Simulation summary

- Ca<sub>2</sub>Ni<sub>2</sub>Si (Immm, no. 71): r²SCAN mean net atomic charge of Ca from Bader analysis 1.31 e, mean net atomic charge of Ni from Bader analysis -1.00 e, mean net atomic charge of Si from Bader analysis -0.61 e
- La2Ni3Si2 (C2/m): r²SCAN mean net atomic charge of La from Bader analysis 1.22 e, mean net atomic charge of Ni from Bader analysis -0.60 e, mean net atomic charge of Si from Bader analysis -0.32 e
- FMoO<sub>4</sub>P (C2/m, no. 12): r2SCAN+U mean net atomic charge of Mo from Bader analysis 2.55 e, mean net atomic charge of P from Bader analysis 3.91 e, mean net atomic charge of O from Bader analysis -1.44 e, mean net atomic charge of F from Bader analysis -0.71 e
- F<sub>8</sub>Li<sub>2</sub>RhZn (Cmmm, no. 65): r²SCAN mean net atomic charge of Li from Bader analysis 0.92 e, mean net atomic charge of Zn from Bader analysis 1.51 e, mean net atomic charge of Rh from Bader analysis 2.02 e, mean net atomic charge of F from Bader analysis -0.67 e
- C<sub>2</sub>Ge<sub>2</sub>Sc<sub>3</sub>Zr (P3m1, no. 156): r²SCAN mean net atomic charge of Sc from Bader analysis 1.66 e, mean net atomic charge of Zr from Bader analysis 1.74 e, mean net atomic charge of Ge from Bader analysis -1.17 e, mean net atomic charge of C from Bader analysis -2.19 e
- CoHf<sub>2</sub>Ni (Fm-3m, no. 225): r²SCAN mean net atomic charge of Hf from Bader analysis 1.36 e, mean net atomic charge of Co from Bader analysis -1.34 e, mean net atomic charge of Ni from Bader analysis -1.39 e
- ordered Mg<sub>1.5</sub>Zn<sub>0.5</sub>Ga (Cmmm, no. 65): r²SCAN mean net atomic charge of Mg from Bader analysis 1.52 e, mean net atomic charge of Zn from Bader analysis -1.36 e, mean net atomic charge of Ga from Bader analysis -1.60 e
- CrSSe (P2<sub>1</sub>/m, no. 11): r2SCAN+rVV10 mean net atomic charge of Cr from Bader analysis 1.29 e, mean net atomic charge of Se from Bader analysis -0.54 e, mean net atomic charge of S from Bader analysis -0.75 e
- Mg3Au2In (P4/mmm): r²SCAN mean net atomic charge of Mg from Bader analysis 1.59 e, mean net atomic charge of Au from Bader analysis -1.83 e, mean net atomic charge of In from Bader analysis -1.09 e
- LaPdPtSi<sub>2</sub> (P4/nmm, no. 129): r²SCAN mean net atomic charge of La from Bader analysis 1.62 e, mean net atomic charge of Pd from Bader analysis -0.77 e, mean net atomic charge of Pt from Bader analysis -1.90 e, mean net atomic charge of Si from Bader analysis 0.53 e
- In<sub>3</sub>Zn (Pnma, no. 62): r²SCAN mean net atomic charge of Zn from Bader analysis -0.18 e, mean net atomic charge of In from Bader analysis 0.06 e
- CS<sub>3</sub>Zr<sub>3</sub> (P2<sub>1</sub>/m, no. 11): r²SCAN mean net atomic charge of Zr from Bader analysis 1.94 e, mean net atomic charge of C from Bader analysis -2.21 e, mean net atomic charge of S from Bader analysis -1.21 e